Calculated properties

tetragonal HfInSe (P4/nmm, no. 129)
functional: MACE-MPA-0 (machine-learned potential)
elastic stiffness c44: 45.32 GPa
Poisson's ratio (Hill): 0.364

tetragonal BaVNiP2 (I-4m2, no. 119)
functional: SevenNet-0 (machine-learned potential)
elastic stiffness c44: 33.14 GPa
Poisson's ratio (Hill): 0.332
longitudinal sound velocity vl (polycrystalline): 4.917 km s⁻¹
transverse elastic wave velocity in the polycrystal: 2.465 km s⁻¹
elastic Debye temperature θD: 306.9 K

trigonal Ga2Al2P3N (P3m1, no. 156)
functional: SevenNet-0 (machine-learned potential)
elastic stiffness c44: 32.72 GPa
Poisson's ratio (Hill): 0.338
Vickers hardness (empirical model): 4.853 GPa
longitudinal sound velocity vl (polycrystalline): 6.241 km s⁻¹
transverse elastic wave velocity in the polycrystal: 3.091 km s⁻¹
elastic Debye temperature θD: 390.3 K

tetragonal Pd2Ni (I4/mmm, no. 139)
functional: SevenNet-l3i5 (machine-learned potential)
remark: doubtful: it relaxed to a cell whose proportions differ from the given one's by over 8%
elastic stiffness c44: 117.5 GPa
Poisson's ratio (Hill): 0.349
longitudinal sound velocity vl (polycrystalline): 5.011 km s⁻¹
transverse elastic wave velocity in the polycrystal: 2.413 km s⁻¹
elastic Debye temperature θD: 335.6 K